crystal, symmetry, system, theory, birefringence at 2090 nm
AlAgSiTe4, #82, wavelength: 2090, "crystal optics for second-harmonic generation (r2SCAN's bands, shifted to HSE06's gap)", 0.004